DFT results

With r²SCAN + T-matrix and Boltzmann transport, we obtain for a La atom occupying a C lattice site (LaC) in 4H-SiC [P63mc, No. 186] (4H, La displaced from the h C lattice site, +2 charge state, 1 unpaired electron, no free-carrier scattering, directional average) (remark: this method missed its lab check on dopants that give free carriers; the defect's scattering is probably a little low; leaves out scattering by the defect's spin or reorientation) a lattice thermal conductivity at 300 K (1e17 defects/cm³) of 423 W/(m K), a lattice thermal conductivity at 300 K (1e18 defects/cm³) of 392 W/(m K), a lattice thermal conductivity at 300 K (1e19 defects/cm³) of 281 W/(m K) and a lattice thermal conductivity at 300 K (1e20 defects/cm³) of 115 W/(m K).